| Compound | Symmetry | Case | Functional | Formation energy [eV atom⁻¹] |
|---|---|---|---|---|
| In9B | Pmmn, no. 59 | - | r2SCAN meta-GGA | 0.04 |
| Zr2O6C | P-1, no. 2 | - | r²SCAN+rVV10 | -2.96 |
| Zn2RuRe2P3 | P2/m, no. 10 | - | r²SCAN+rVV10 | -0.31 |
| Al7PdCu6Se14 | P-4m2, no. 115 | - | GGA-PBEsol | -0.57 |
| Mo8Ge | R-3, no. 148 | NSP calculation | r2SCAN meta-GGA | 0.00 |
| AgCs3I2 | Cmcm, no. 63 | - | r2SCAN meta-GGA | -1.15 |
| W3O5 | C2/m, no. 12 | - | r2SCAN meta-GGA | -1.83 |
| MnMg3O4 | R-3m, no. 166 | - | r2SCAN meta-GGA | -2.69 |